First-principles data

optB88-vdW gives a neutral In-site vacancy (V_{In}) (site 2 of 4) in In8P5As2Sb in Amm2, No. 38 (simulation box of 32 atoms) a calculated HOMO-LUMO energy gap ΔE_HL of 0.000 eV.
vdW-DF-cx predicts that an Au atom occupying a Ti lattice site (Au_{Ti}) in D019 Ti3Al (substituted fraction x = 1/18) has a calculated HOMO-LUMO energy gap ΔE_HL of 0.000 eV.
HISS gives a Li atom occupying a Cu lattice site (Li_{Cu}) (site 1 of 2) in kesterite Cu2ZnSnSe4 in I-4, No. 82 (substituted fraction x = 1/8) a calculated HOMO-LUMO energy gap ΔE_HL of 1.558 eV.
evGW@r²SCAN gives a neutral V-on-Co antisite in VCoGe in F-43m (24-atom cell) a calculated HOMO-LUMO energy gap ΔE_HL of 0.174 eV.
HSE gives Sb substituting for Sn (site 1 of 2) in SnSiGe2 in P-4m2 (25% Sb) a calculated HOMO-LUMO energy gap ΔE_HL of 0.000 eV.
GGA-PBEsol gives a neutral Cd-site vacancy (V_{Cd}) (site 3 of 4) in Cd4Hg3Se3Te4 in Cm, No. 8 (simulation box of 42 atoms) (remark: doubtful: it relaxed to a cell whose proportions differ from the given one's by over 8%) a calculated HOMO-LUMO energy gap ΔE_HL of 0.000 eV.
HISS gives a Nd atom occupying a La lattice site (Nd_{La}) in BaLa2O4 in Fd-3m, No. 227 (substituted fraction x = 1/8) a calculated HOMO-LUMO energy gap ΔE_HL of 5.245 eV, a total spin moment m_s of the cell of 3 μ_B and a largest on-site spin moment of 2.903 μ_B.
PBEsol+SOC gives Fe substituting for Ti in TiS2 in I41/amd (1 in 8) (remark: doubtful: the moment doesn't fit the electron count, so bands are partly filled on this k-mesh) a calculated HOMO-LUMO energy gap ΔE_HL of 0.000 eV.
HSE gives an Ir atom occupying a Pb lattice site (Ir_{Pb}) in rocksalt PbS (substituted fraction x = 1/16) a calculated HOMO-LUMO energy gap ΔE_HL of 0.000 eV and a largest on-site spin moment of 0.278 μ_B.
HSE predicts that a Br atom occupying a Te lattice site (Br_{Te}) (6-fold site) in AgTeO3 in P2_1/m, No. 11 (substituted fraction x = 1/8) has a calculated HOMO-LUMO energy gap ΔE_HL of 1.499 eV, a total spin moment m_s of the cell of 1 μ_B and a largest on-site spin moment of 0.423 μ_B.
SOGGA11 gives a neutral In-site vacancy (V_{In}) (site 1 of 6) in In6NPAs4 in Pm, No. 6 (simulation box of 24 atoms) (remark: doubtful: the moment doesn't fit the electron count, so bands are partly filled on this k-mesh) a calculated HOMO-LUMO energy gap ΔE_HL of 0.000 eV.
DFT-LDA predicts that SnGe2As4 in P-42m, No. 111 has a calculated HOMO-LUMO energy gap ΔE_HL of 0.023 eV.